Crystal, Symmetry, System, Functional, Midgap formation energy [eV]
RbNa2BO3, Pmmn, "Si on B's site, in the growth that favours it most", r2SCAN with HSE06 band edges, 1.82
alpha-zinc metaphosphate, #15, "C at the O position (C_O), Wyckoff site 8f, x = 0.15, y = 0.26, z = 0.19, optimal growth conditions for forming this defect", r2SCAN with HSE06 band edges, 4.31